- Bi2Li2SSe3(100) [Imm2], 11.2 Å thin film: DFT (LDA) E_vac − E_VBM 5.02 eV
- NaNbS3 [R3m]: DFT-PBEsol calculated VBM–CBM gap 0.40 eV
- TiNbC2 [P4/mmm], (110) surface, 6.6 Å film: DFT-r2SCAN electron work function 3.64 eV
- IKO4(001) [I41/a], 9.7 Å thin film: DFT-PBE γ_surf 0.13 J/m²